First-principles data

RPBE//rev-vdW-DF2 run on CH₂CH + O → C₂H₂ + OH reaction with all species adsorbed on Ru(0001) (remark: not checked against measurements) finished: reaction energy with each species adsorbed separately = 0.23 eV
harmonic transition-state theory on RPBE//rev-vdW-DF2 run on CH₃OH_ads → CH₃O_ads + H_ads on silicon-terminated TiSi₂(111) with the C54 structure finished: log10 of the forward rate constant in s⁻¹ at 200 °C = 9.9, log10 of the forward rate constant in s⁻¹ at 300 °C = 10.5, log10 of the forward rate constant in s⁻¹ at 400 °C = 10.8, base-10 logarithm of the per-site reverse rate constant in s⁻¹ at 300 °C and unit coverages = 4.4, log10 of the reaction probability per incident gas molecule at 300 °C = -7.2
HSE06 on r2SCAN geometries run on a-In–Ga–Zn–O with cation ratio In:Ga:Zn = 2:3:1, Ga atom (bonded to 5 O; 3.50 Å from the defect) (the lower in coupling of 2 such) at an O vacancy (charge 0; the missing O was bonded to 1 In and 2 Ga; nearest metals Ga at 1.5 Å, Ga at 1.5 Å, In at 2.3 Å, Ga at 2.7 Å and Ga at 3.5 Å) (remark: such values missed their lab check; a learned potential made the glass) finished: nuclear quadrupole coupling constant C_Q of ⁷¹Ga = -18.5 MHz
PBE0-D3(BJ)/SMD//B3LYP-D4 with no outer waters run on [CrO₂F₂(OH)]⁻ + HF = [CrO₂F₃]⁻ + H₂O (aqueous) (remark: not checked against measurements, and ωB97M-V/SMD's mean absolute error on binding constants is 8.1 log units) finished: log K at 25 °C = 5.0
rev-vdW-DF2 run on hydroxylated α-Al₂O₃(0001) slab bearing 15.3 bridging OH per square nanometer of surface, band of the Mo-Cl stretch of Cl bonded to Mo (2 modes per cell) at the reacting site after the step O-H* + MoCl5 → O-MoCl4* + HCl, computational cell 1.4 nm² in area (remark: such values missed their lab check in r2SCAN+rVV10; the product may have lower forms; less sure, as it couples to atoms that were held) finished: harmonic freq. (intensity-weighted avg.) = 344 cm^-1
scalar-relativistic MP2 run on isolated neutral Br–Te diatomic system, zero of energy at infinitely separated atoms, lowest electronic state obtained (remark: not checked against measurements) finished: two-body interaction energy at 1.2 Å separation = 97.07 eV, two-body interaction energy at 1.3 Å separation = 65.32 eV, two-body interaction energy at 1.4 Å separation = 43.48 eV, two-body interaction energy at 1.5 Å separation = 28.31 eV, two-body interaction energy at 1.6 Å separation = 17.82 eV, two-body interaction energy at 1.8 Å separation = 5.734 eV
a collision-limit estimate on PBE0-D3(BJ) run on gas-phase reaction Ge(OMe)2 → Ge(OMe) + OMe (remark: not checked against measurements) finished: log10 of the upper limit to the high-pressure-limit rate constant (s⁻¹) at 200 °C = -21.9, log10 of the upper limit to the high-pressure-limit rate constant (s⁻¹) at 300 °C = -14.8, log10 of the upper limit to the high-pressure-limit rate constant (s⁻¹) at 400 °C = -9.9
LDA on PBEsol geometries run on ruthenium aluminide in Pm3̄m, anti-site disordering, chemical long-range order 0.51 on a scale from 0 for random to 1 for ordered (remark: run without spin, though such a defect may be magnetic) finished: N(EF) = 0.60 states/(eV atom), excess energy per atom over the defect-free crystal = 0.261 eV atom⁻¹
r2SCAN with semicore states run on amorphous In2O3, O atom (bonded to 3 In at 2.06 to 2.16 Å), defect-free, quenched sample 4 (remark: such values missed their lab check; a learned potential made the glass) finished: ¹⁷O quadrupolar coupling constant C_Q = 4.37 MHz
optB88-vdW//rev-vdW-DF2 run on MnP-type palladium monosilicide (remark: counts from a falsely ferromagnetic state of an element) finished: harmonic formation enthalpy at 298 K = -0.452 eV atom⁻¹
DFT (r2SCAN) run on interstitial In atom in a-SiO₂ with an OH:Si ratio of 1:6, defect charge +2, energetically preferred site of each cell, arithmetic mean over cells (remark: this method missed its lab check; the glass is a bond-switching model) finished: nearest-neighbour distance from In = 2.26 angstrom
r2SCAN with HSE06 band edges run on wurtzite AlN in P63mc, Gd on Al's site, in the growth that favours it most, with chemical potentials relative to the elements of -2.62 eV for Gd and -2.23 eV for Al (remark: not converged with the cell's size; the guest's 4f shell is frozen; not checked against measurements) finished: defect formation energy of the 0 charge state for EF at the valence band edge = 2.33 eV, defect formation energy of the -1 charge state for EF at the valence band edge = 8.30 eV, defect formation energy at mid-gap = 2.33 eV